Computed values

compound, space group, functional, remark, calculated electronic band gap [eV]
TmScIn, P6₃/mmc, r2SCAN, 4f levels left out, 0.00